Computed values

formula & symmetry & method & formation energy from the elements [eV/atom] \\
\hline
Co3RuY2 & R-3m, #166 & N12 & -0.22 \\